First-principles data

Within PET-OMat-S+D3(BJ) (machine-learned potential), LiVIrAl (F-43m) is found to have a bulk modulus of 177 GPa.